Q: What does GGA-PBEsol give for Fr2HCl (11-20) (space group #166) (film thickness 14.2 Å)?
A: The electron affinity is 1.02 eV.

Task: estimate the sX-LDA result for CdTe (100) (space group #62) (film thickness 14.1 Å).
Answer: electron affinity 5.04 eV
When CdTe (cubic, F-43m) is measured, the electron affinity is 4.28 eV.